Computed values

Q: What does harmonic transition-state theory on rev-vdW-DF2 give for the reaction Al(C2H5)3* → Al(C2H5)2* + C2H5* on Al-terminated γ-TiAl(110) precovered with 8.8 Cl per nm² (in-plane cell area 1.37 nm²) (remark: this method missed its lab check on clean surfaces' barriers; the surface itself rearranges; counts from the reactant's rearranged layer; the top may be too high, as its layer is in a higher form than the reactant's; the search may have missed a lower arrangement of the layer; may include a further rebuilding of the surface; the layer is metastable; any barrier to entering the layer is left out; may be too fast, as any rise to the separated fragments isn't counted)?
A: The log10 of the reaction probability per collision from the gas (300 °C, if the layer doesn't block it) is -4.9.

Q: What does r2SCAN+rVV10//rev-vdW-DF2 give for HfH(cyclo[CCHCHCHCH])CpCl adsorbed on Hf/N-terminated HfN(100) (remark: the same calculation in rev-vdW-DF2 missed its lab check)?
A: The formation energy (against Hf(s), CH4(g), HCl(g) and H2(g)) is 5.62 eV.

Q: What does ωB97M-V/SMD//B3LYP-D4 with no outer waters give for [Cu(C3H4N2)2(OH)(H2O)2]⁺ dissolved in water (square pyramidal, doublet, ligand bound by 2 ring N, protonated at ring N ×2; ligand, in any protonation state: imidazole)?
A: The intrinsic atomic orbital charge on Cu is 1.36 e, the mean intrinsic atomic orbital charge per imidazole ligand is 0.15 e, the mean intrinsic atomic orbital charge per water ligand is 0.06 e, the intrinsic atomic orbital charge on the hydroxide ligand is -0.78 e, the intrinsic atomic orbital charge on the most positive H is 0.431 e and the spin population on Cu is 0.71.

Task: estimate the hybrid DFT (HSE06) result for V_O with added N near the a-SiO2/a-InGaZnO4 interface (model 2) (a-InGaZnO4 side of interface 2, d = 1.3 Å) (remark: one site in one model; the glass itself may hold the carrier; the defect moves or rebonds away from this site; includes a wider rearrangement of the stack; an unsure charge correction; this method missed its lab check).
Answer: transition level above valence band of amorphous InGaZnO4 (+5/+2) 1.74 eV